Computed values

Within RPBE, the (100) SnRhNa surface [#129] is found to have a RPBE E<sub>ad</sub>(CO) of -1.89 eV.